First-principles data

compound  space group  system  functional  remark  result
YCuW₂O₈  No. 2  electron carriers  r2SCAN+SOC  The undoped crystal's own electrons and holes change the coefficient by 10 μV/K or more up to 10¹⁸ per cm³ at 900 K, and the second set's often at heavier doping and lower temperature too. Those values hang on the gap, and on giving electrons and holes the same relaxation time. r2SCAN usually makes a gap too narrow. HSE06 gives these bands a gap of 2.35 eV  thermoelectric power (TEP) at 900 K with doping of 1e+18 per cubic centimetre -714 μV/K; thermoelectric power (TEP) at 900 K with doping of 1e+19 per cubic centimetre -552 μV/K; thermoelectric power (TEP) at 900 K with doping of 1e+20 per cubic centimetre -355 μV/K; thermoelectric power (TEP) at 900 K with doping of 1e+21 per cubic centimetre -162 μV/K
Bi₄SnS₇  No. 164  holes  HSE06+SOC  -  thermoelectric power (TEP) at 900 K with doping of 1e+18 per cubic centimetre -191 μV/K; thermoelectric power (TEP) at 900 K with doping of 1e+19 per cubic centimetre -73 μV/K; thermoelectric power (TEP) at 900 K with doping of 1e+20 per cubic centimetre 322 μV/K; thermoelectric power (TEP) at 900 K with doping of 1e+21 per cubic centimetre 154 μV/K
Pb₄Zr₃TiO₁₂  No. 8  electron carriers  HSE06+SOC  -  thermoelectric power (TEP) at 900 K with doping of 1e+18 per cubic centimetre -605 μV/K; thermoelectric power (TEP) at 900 K with doping of 1e+19 per cubic centimetre -408 μV/K; thermoelectric power (TEP) at 900 K with doping of 1e+20 per cubic centimetre -224 μV/K; thermoelectric power (TEP) at 900 K with doping of 1e+21 per cubic centimetre -82 μV/K
quartz-type AlAsO₄  -  electron carriers  r2SCAN+SOC  -  thermoelectric power (TEP) at 900 K with doping of 1e+18 per cubic centimetre -548 μV/K; thermoelectric power (TEP) at 900 K with doping of 1e+19 per cubic centimetre -352 μV/K; thermoelectric power (TEP) at 900 K with doping of 1e+20 per cubic centimetre -168 μV/K
spinel MgGa2O4  Fd-3m  holes  r2SCAN+SOC  -  thermoelectric power (TEP) at 900 K with doping of 1e+18 per cubic centimetre 924 μV/K; thermoelectric power (TEP) at 900 K with doping of 1e+19 per cubic centimetre 726 μV/K; thermoelectric power (TEP) at 900 K with doping of 1e+20 per cubic centimetre 528 μV/K; thermoelectric power (TEP) at 900 K with doping of 1e+21 per cubic centimetre 329 μV/K
CaTiWO6  P-31c  electrons  HSE06+SOC  The electrons are so heavy that they may hop rather than move in bands, which the calculation assumes  thermoelectric power (TEP) at 900 K with doping of 1e+18 per cubic centimetre -909 μV/K; thermoelectric power (TEP) at 900 K with doping of 1e+19 per cubic centimetre -710 μV/K; thermoelectric power (TEP) at 900 K with doping of 1e+20 per cubic centimetre -512 μV/K; thermoelectric power (TEP) at 900 K with doping of 1e+21 per cubic centimetre -313 μV/K
PbTi₂O₅  No. 59  holes  r2SCAN+SOC  -  thermoelectric power (TEP) at 900 K with doping of 1e+18 per cubic centimetre 766 μV/K; thermoelectric power (TEP) at 900 K with doping of 1e+19 per cubic centimetre 567 μV/K; thermoelectric power (TEP) at 900 K with doping of 1e+20 per cubic centimetre 370 μV/K; thermoelectric power (TEP) at 900 K with doping of 1e+21 per cubic centimetre 180 μV/K
AgPSe₃  No. 12  holes  r2SCAN+SOC  The undoped crystal's own electrons and holes change the coefficient by 10 μV/K or more up to 10¹⁹ per cm³ at 900 K, and the second set's often at heavier doping and lower temperature too. Those values hang on the gap, and on giving electrons and holes the same relaxation time. r2SCAN usually makes a gap too narrow. HSE06 gives these bands a gap of 1.53 eV  thermoelectric power (TEP) at 900 K with doping of 1e+18 per cubic centimetre 298 μV/K; thermoelectric power (TEP) at 900 K with doping of 1e+19 per cubic centimetre 548 μV/K; thermoelectric power (TEP) at 900 K with doping of 1e+20 per cubic centimetre 365 μV/K; thermoelectric power (TEP) at 900 K with doping of 1e+21 per cubic centimetre 174 μV/K